We ran LDA on Cd substituting for Na in Na2AgP in Cmcm (1 in 16) (remark: doubtful: it includes the strain energy of another functional's geometry) and found that its substitution energy is 1.02 eV.
When fluorine-site chlorine in PdK2F4 in P4/mmm, no. 123 (1 in every 16 substituted) is calculated with r2SCAN+D3(BJ), the substitution energy is 1.51 eV.
When sulfur-site chlorine in ordered GeS0.25Se0.75 in P21, no. 4 (1 in every 4 substituted) is calculated with LDA (remark: doubtful: it includes the strain energy of another functional's geometry), the substitution energy is 0.04 eV.
We ran r²SCAN on gallium-site aluminum in GaY3O in Cmcm, no. 63 (1 in every 6 substituted) and found that its substitution energy is 0.65 eV.
When Zr substituting for Sc in Sc2Si3 in Fdd2 (1 in 12) is calculated with rev-vdW-DF2 (remark: doubtful: it includes the strain energy of another functional's geometry), the substitution energy is -0.09 eV.
When S substituting for O (site 2 of 2) in ScAlO3 perovskite in Pnma (1 in 24) is calculated with MACE-MPA-0 (machine-learned potential), the substitution energy is 5.25 eV.
We ran r²SCAN on Cd substituting for Ta (site 1 of 2) in 4Hc-TaSe2 in P63mc (1 in 12) (remark: doubtful: it includes the strain energy of another functional's geometry) and found that its substitution energy is 2.94 eV.
We ran PBEsol on oxygen-site nitrogen in Zn2CsBO3Cl2 in R32, no. 155 (1 in every 12 substituted) and found that its substitution energy is 4.59 eV.
When sulfur-site tellurium in a sheet of BiInS (1 in every 12 substituted) is calculated with PET-OMAD-S (machine-learned potential), the substitution energy is 0.45 eV.
When antimony-site tin in full-Heusler Pd2MgSb (1 in every 8 substituted) is calculated with HSE06, the substitution energy is -0.20 eV.
We ran PBEsol on hafnium-site gallium (4-fold site) in Hf3Si2 in P4/mbm, no. 127 (1 in every 18 substituted) and found that its substitution energy is 1.31 eV.
When mercury-site thallium in ordered Mg0.75Hg0.25Se in P-43m, no. 215 (1 in every 4 substituted) is calculated with r2SCAN+D4, the substitution energy is 0.48 eV.
We ran PBEsol on calcium-site yttrium in Rh7ScCa2P3 in I-4m2, no. 119 (1 in every 4 substituted) and found that its substitution energy is -1.13 eV.
We ran r²SCAN on cadmium-site sodium in CdCu2SiS4 in Pmn21, no. 31 (1 in every 4 substituted) and found that its substitution energy is -0.54 eV.
We ran MS1 on Zr substituting for Nb in β-Nb2C in P-31m (1 in 18) (remark: doubtful: it includes the strain energy of another functional's geometry) and found that its substitution energy is 0.14 eV.
When Ga substituting for Ti in CaTiSb2 in R-3m (1 in 7) is calculated with PET-OMAD-S (machine-learned potential), the substitution energy is 1.51 eV.
When Ga substituting for Al in cubic Laves phase LaAl2 in Fd-3m (1 in 16) is calculated with r2SCAN+D3(BJ), the substitution energy is -0.21 eV.
When manganese-site zinc (10-fold site) in Bi3RhMn in C2/m, no. 12 (1 in every 6 substituted) is calculated with AM05 (remark: doubtful: it includes the strain energy of another functional's geometry), the substitution energy is -1.02 eV.
When zinc-site mercury in ZnCd2SSe2 in P3m1, no. 156 (1 in every 4 substituted) is calculated with r²SCAN, the substitution energy is 1.19 eV.
We ran PBEsol on aluminum-site zinc (site 1 of 5) in Al7AuSr2 in P4mm, no. 99 (1 in every 28 substituted) and found that its substitution energy is 0.02 eV.
When aluminum-site thallium in AlBa in R-3m, no. 166 (1 in every 14 substituted) is calculated with PBEsol, the substitution energy is -0.12 eV.
We ran PET-OMat-S (machine-learned potential) on selenium-site chlorine (site 3 of 5) in Pt2Hf2Se5Te3 in Pm, no. 6 (1 in every 10 substituted) (remark: doubtful: it includes the strain energy of another functional's geometry) and found that its substitution energy is -0.90 eV.
When phosphorus-site bismuth (site 2 of 2) in ordered NbAs0.5P0.5 in C2, no. 5 (1 in every 9 substituted) is calculated with HSE06 (remark: doubtful: it includes the strain energy of another functional's geometry), the substitution energy is 3.66 eV.
When Ti substituting for Rh in CuRh2Se4 in I41/amd (1 in 8) is calculated with PBEsol, the substitution energy is -2.41 eV.